Calculated properties

r2SCAN predicts that an O atom (bonded to 1 In and 2 Zn; 3.67 Å from the defect) at interstitial H (charge +1; as a hydroxyl; nearest metals Zn at 2.4 Å, Zn at 2.5 Å, In at 2.7 Å, Ga at 3.5 Å and In at 3.6 Å) in amorphous InGaZnO4 of low density (5.24 g/cm³) (remark: such values missed their lab check; a learned potential made the glass) has a quadrupole coupling C_Q of ¹⁷O of 4.39 MHz and a field-gradient asymmetry η of 0.08.